| formula | space group | system | method | remark | result |
|---|---|---|---|---|---|
| Ba3Ti2SnO9 | Pmm2 | - | revTPSS | doubtful: it includes the strain energy of another functional's geometry | E_f -2.88 eV/atom |
| ordered Si0.125Ge0.875 | Pmm2, No. 25 | (001) biaxial strain, ε = +1% | PBE | - | strain energy per atom 2.186 meV atom⁻¹; mean in-plane stress (negative in compression) 1.476 GPa |